Computed values

At the r²SCAN+rVV10 level, potassium yttrium actinium selenide (K3Y2AcSe6) (C2/m) shows an average volume of potassium atoms by Bader partitioning of 21.6 Å³, an average volume of yttrium atoms by Bader partitioning of 15.6 Å³, an average volume of actinium atoms by Bader partitioning of 25.4 Å³ and an average volume of selenium atoms by Bader partitioning of 40.5 Å³. At the r2SCAN level, intermetallic MnRuIrAl (F-43m) shows an average volume of manganese atoms by Bader partitioning of 9.4 Å³, an average volume of ruthenium atoms by Bader partitioning of 17.9 Å³, an average volume of iridium atoms by Bader partitioning of 21.7 Å³ and an average volume of aluminum atoms by Bader partitioning of 4.7 Å³. According to r²SCAN+rVV10, sodium strontium thorium sulfide (Na2Sr3ThS6) (C2/m) has an average volume of sodium atoms by Bader partitioning of 9.5 Å³, an average volume of strontium atoms by Bader partitioning of 18.6 Å³, an average volume of thorium atoms by Bader partitioning of 21.1 Å³ and an average volume of sulfur atoms by Bader partitioning of 35.0 Å³. According to r2SCAN, Pa6NpN12 (R-3) has an average volume of protactinium atoms by Bader partitioning of 16.4 Å³, an average volume of neptunium atoms by Bader partitioning of 15.2 Å³ and an average volume of nitrogen atoms by Bader partitioning of 13.4 Å³.